Simulation summary

At the r2SCAN level, AlVO₄ (aluminium vanadate) in C2/m (at 600 K) shows a frequency at 50% cumulative lattice thermal conductivity of 98 1/cm and a frequency at 90% cumulative lattice thermal conductivity of 387 1/cm.

At the r2SCAN level, CuZn(SO₄)₂ in P2₁/c (at 600 K) shows a frequency at 50% cumulative lattice thermal conductivity of 59 1/cm and a frequency at 90% cumulative lattice thermal conductivity of 252 1/cm.

At the r²SCAN+rVV10 level, Fe2TaTe3 in P21/m (at 600 K) shows a frequency at 50% cumulative lattice thermal conductivity of 29 1/cm and a frequency at 90% cumulative lattice thermal conductivity of 68 1/cm.

At the r2SCAN level, Cu₂FeInS₄ in I4̄2m (at 300 K) shows a frequency at 50% cumulative lattice thermal conductivity of 40 1/cm and a frequency at 90% cumulative lattice thermal conductivity of 66 1/cm.

According to r2SCAN, Lu₅Y₃O₁₂ in I2₁2₁2₁ (at 300 K) has a frequency at 50% cumulative lattice thermal conductivity of 51 1/cm and a frequency at 90% cumulative lattice thermal conductivity of 93 1/cm.

At the r2SCAN level, HoPtSb in F4̄3m (at 300 K) shows a frequency at 50% cumulative lattice thermal conductivity of 55 1/cm and a frequency at 90% cumulative lattice thermal conductivity of 130 1/cm.

At the r²SCAN+rVV10 level, Ba₃SnO in Imma (at 300 K) shows a frequency at 50% cumulative lattice thermal conductivity of 54 1/cm and a frequency at 90% cumulative lattice thermal conductivity of 235 1/cm.

At the r²SCAN+rVV10 level, Ba₂Bi₂O₂Te₃ in C2/m (at 300 K) shows a frequency at 50% cumulative lattice thermal conductivity of 38 1/cm and a frequency at 90% cumulative lattice thermal conductivity of 266 1/cm.